Calculated properties

ordered Cd$_{0.5}$Mg$_{0.5}$S$_{0.25}$Te$_{0.75}$ (#38) was studied in HSE, where its calculated energy band gap equals 1.89 eV.

Within SevenNet-0 (machine-learned potential), Ti2PtRhCu2Al2 (P-4m2) (remark: doubtful: it relaxed to a cell whose proportions differ from the given one's by over 8%) is found to have an enthalpy of formation of -0.71 eV atom⁻¹.

Ge$_3$P$_4$ (#215) was studied in GGA-PBEsol, where its isotropic aggregate V$_P$ equals 5.355 km s⁻¹, its polycrystalline transverse sound velocity equals 3.248 km s⁻¹ and its Debye characteristic temperature from elastic data equals 395.6 K.

HfSi$_2$C$_3$ (#156) was studied in TASK (remark: doubtful), where its conduction-band effective mass equals 0.74 m0.